Simulation summary

Formula  Symmetry  System  Method  Remark  Lesser of the water reduction and oxidation margins at pH 7 from G_0W_0 band edges of the most stable face [eV]
Na3SbSe3(100)  #198  -  band alignment in G0W0 (on r2SCAN's bands)  about 0.3 eV more on a face of like energy  0.57
barium samarium sulfide BaSm2S4  #62  (001) surface  band alignment in G0W0 (on r2SCAN's bands)  -  0.25
pyroxene-type BiGaO3(010)  -  -  band alignment in G0W0 (on r2SCAN's bands)  about 0.7 eV less on a face of like energy  0.62
CsBiHgTe3  Cmcm  (010) surface  band alignment in G0W0 (on r2SCAN's bands)  about 1.3 eV more on a face of like energy  -1.47
CaLaAlO4  I4mm  (110) surface  band alignment in G0W0 (on r2SCAN's bands)  about 1.3 eV less on a face of like energy  2.06